Simulation summary

At the HSE06 level, Hg3S2Te in #8 (remark: doubtful: it includes the strain energy of another functional's geometry) shows an energy relative to the Imm2 order of 0.004 meV/atom.

According to HSE06, CsBH2F2 in #115 (Pmm2 order with 67% unlike pairs) has an energy relative to the Imm2 order of 4.309 meV/atom.

At the LDA level, CsTlTcFCl5 in #99 (remark: doubtful: it includes the strain energy of another functional's geometry) shows an energy relative to the Imm2 order of -12.88 meV/atom.